Computed values

According to r2SCAN+rVV10, a surface Ru atom (bonded to 6 Al and 4 Ru, and to 2 C of the adsorbate; 0.2 Å above the adsorbate-free surface's top heavy atom; one of 2 alike) beside reacted Mo(CO)6 (split into C5MoO5 (on Al and Ru) and CO (on Al and Ru)) on RuAl(110) (clean surface) (coverage 1.00 per nm²) (remark: other products may be lower) has a shortest bond length Ru-Al of 2.58 Å, a longest bond length Ru-Al of 2.75 Å, a shortest bond length Ru-Ru of 2.93 Å, a longest bond length Ru-Ru of 3.13 Å, a shortest bond length Ru-C (to the adsorbate) of 2.15 Å and a longest bond length Ru-C (to the adsorbate) of 2.28 Å.